Computed values

Crystal  Symmetry  System  Method  Remark  Substitution energy [eV]
WHfO$_5$  Cc  Nb-on-W substitution, 1/4 substitution  DFT (r2SCAN)  doubtful  -0.37